Simulation summary

At the rev-vdW-DF2 level, Pt₂Ge (No. 157) shows an electronic DOS in a window of about ±0.4 eV centered on the Fermi energy of 0.249 states/eV per atom.

According to HSEsol, a neutral Ti-site vacancy in Pd₅TiSb (No. 123) (28-atom supercell) has an electronic DOS in a window of about ±0.4 eV centered on the Fermi energy of 0.238 states/eV per atom.

According to HSE06, GaY₂Ge₂ (No. 12) has an electronic DOS in a window of about ±0.4 eV centered on the Fermi energy of 0.382 states/eV per atom.

At the HISS level, a neutral Se vacancy (next to 2 Cu, 1 Rh and 1 Se) in Cu2RhSe4 (P2/m) (28-atom cell) shows an electronic DOS in a window of about ±0.4 eV centered on the Fermi energy of 0.304 states/eV per atom.

According to LDA, AlZnAu₂La (No. 22) has an electronic DOS in a window of about ±0.4 eV centered on the Fermi energy of 0.635 states/eV per atom.

At the r²SCAN+SOC level, a neutral Bi-site vacancy (site 1 of 3) in Bi₄Ag₃YBa₂ (No. 115) (30-atom supercell) shows an electronic DOS in a window of about ±0.4 eV centered on the Fermi energy of 0.420 states/eV per atom.

At the optB88-vdW level, Ti substituting for Zr (13-fold site) in FeZr₆Sb₂ (No. 189) (x_Ti = 8.33%) shows an electronic DOS in a window of about ±0.4 eV centered on the Fermi energy of 1.005 states/eV per atom.

According to LDA, Cu substituting for Ti in cubic Al₃Ti (on 1 of 8 sublattice sites) has an electronic DOS in a window of about ±0.4 eV centered on the Fermi energy of 0.491 states/eV per atom.

According to optB88-vdW, Ta substituting for Hf in Cu₃TiHf (No. 129) (on 1 of 8 sublattice sites) has an electronic DOS in a window of about ±0.4 eV centered on the Fermi energy of 0.508 states/eV per atom.

According to PBEsol, W substituting for Hf (8-fold site) in In₃Hf₅ (No. 193) (on 1 of 20 sublattice sites) has an electronic DOS in a window of about ±0.4 eV centered on the Fermi energy of 0.794 states/eV per atom.

At the HSE06 level, a neutral W-site vacancy in Mo₃WNb₂ (No. 65) (36-atom supercell) shows an electronic DOS in a window of about ±0.4 eV centered on the Fermi energy of 0.526 states/eV per atom.

According to PBEsol, As substituting for Sb in Au5AgSb (P4/mmm) (1 in 4) has an electronic DOS in a window of about ±0.4 eV centered on the Fermi energy of 0.367 states/eV per atom.

According to PBEsol, As substituting for In in D019 InTi₃ (x_As = 16.7%) has an electronic DOS in a window of about ±0.4 eV centered on the Fermi energy of 1.163 states/eV per atom.

At the rVV10 level, a neutral H interstitial in TiPtSe3Te (P3m1) (24-atom cell) shows an electronic DOS in a window of about ±0.4 eV centered on the Fermi energy of 0.551 states/eV per atom.

At the v2-sregTM level, Mg3Hf2TaN6 (C2/m) shows an electronic DOS in a window of about ±0.4 eV centered on the Fermi energy of 0.166 states/eV per atom.

According to HSE06, W2Pt3Pd (Pmm2) has an electronic DOS in a window of about ±0.4 eV centered on the Fermi energy of 0.418 states/eV per atom.

At the LDA level, AlInTiHf (No. 139) shows an electronic DOS in a window of about ±0.4 eV centered on the Fermi energy of 0.754 states/eV per atom.

According to r2SCAN, Pd substituting for vanadium in V₂MgO₄ (No. 141) (on 1 of 8 sublattice sites) (remark: doubtful: the cells may differ in a second way, such as a distortion that only some of them made, so their differences needn't come from the stated change) has an electronic DOS in a window of about ±0.4 eV centered on the Fermi energy of 0.371 states/eV per atom.

According to GAM, Cu substituting for Rh in Bi₄Rh₄Sr₃ (No. 121) (on 1 of 12 sublattice sites) has an electronic DOS in a window of about ±0.4 eV centered on the Fermi energy of 0.772 states/eV per atom, a spin polarization near the Fermi level of 1.93 %, a total magnetic moment per cell of 2.38 Bohr magnetons and a maximum atom-resolved spin moment of 0.177 Bohr magnetons.

According to HSE06, RhNb (No. 51) has an electronic DOS in a window of about ±0.4 eV centered on the Fermi energy of 0.733 states/eV per atom.

According to r2SCAN, a neutral Zn-site vacancy (site 5 of 5) in Zn₇PtSr₂ (No. 115) (30-atom supercell) has an electronic DOS in a window of about ±0.4 eV centered on the Fermi energy of 0.422 states/eV per atom.

According to r²SCAN+rVV10+SOC, a neutral Hf-on-vanadium antisite in CoV₃Hf₂ (No. 166) (24-atom supercell) has an electronic DOS in a window of about ±0.4 eV centered on the Fermi energy of 0.915 states/eV per atom.

According to rMS-RPBEl, NbTaN₂ (No. 150) has an electronic DOS in a window of about ±0.4 eV centered on the Fermi energy of 0.127 states/eV per atom.

At the PBEsol level, Ti substituting for Sc (next to 3 As, 1 Ge and 2 Se) in Sc₄GeAs₂Se (No. 10) (x_Ti = 6.25%) shows an electronic DOS in a window of about ±0.4 eV centered on the Fermi energy of 0.274 states/eV per atom.